V5MnFe4 (No. 123) by WC (remark: doubtful: it includes the strain energy of another functional's geometry) => formation energy -0.1 eV atom⁻¹
Cs2S5 (No. 12) by RPA@r²SCAN => formation energy -0.7 eV atom⁻¹